crystal  symmetry  theory  C_abs/V of a small sphere in water (400–700 nm) [μm²/μm³]  C_abs/V of a small sphere in water (700–1350 nm) [μm²/μm³]
SiTi₂Zn₅  Pbam  r2SCAN  15  6.2
CeLa₂N₄Y  P2/m  r2SCAN  10  15
BiSc₇  Fm3̄m  r2SCAN  23  5.8
CSi₂SrW₂  P4/mmm  r2SCAN  13  4.6
Ga₂LaPt₂  P4/nmm  r2SCAN  23  6.0
RhRu₂Ta₃  P4/mmm  r2SCAN  9.3  5.0
Sb₂Se  C2/m  r2SCAN+rVV10  9.0  3.5
BaYRh4  F-43m  r2SCAN  15  3.4